formula  symmetry  system  theory  surface energy [J/m2]
Ti4C3O  R-3m  (0001) surface  DFT-r2SCAN  1.41
Pd3B  Pnma  (031) surface  DFT-r2SCAN  1.50
In2AuZr5  P4/mmm  (101) surface  DFT-PBEsol  1.82
Al2MgSiN4  I-42m  (110) surface  DFT-r2SCAN  2.37
Sc2N  Fd-3m  (211) surface  DFT-r2SCAN  1.82
Sc5SiTe5  C2/m  (20-1) surface  DFT-r2SCAN  0.51
Al2BiP  I-42d  (110) surface  DFT-r2SCAN  0.66
Nb2BaO6  Pbam  (120) surface  DFT-r2SCAN  0.79
CuHf2Ge2  C2/m  (001) surface  DFT-r2SCAN  1.54
Ga3Cu5Sc2  Cmc21  (001) surface  DFT-r2SCAN  1.45
Al2Au2Sr  P4/nmm  (001) surface  DFT-r2SCAN  1.04
AlGa2InO6  Cm  (40-1) surface  DFT-r2SCAN  1.08